First-principles data

DFT-PBEsol gives Co2Ni (space group P-3m1) (same cell size and shape as Co2Pt) a magnetic moment of 1.4 Bohr magnetons per atom.
PET-MAD-S 1.6 (machine-learned potential) predicts that Sn2GeSi5 (space group Amm2) has a Debye temperature derived from elastic moduli of 365.5 K.